spinel tin nitride was studied in HSE06@PBE, where its computed band gap equals 1.21 eV. In experiments on Sn3N4 (Fd-3m), the band gap is 1.55 eV (γ, spinel).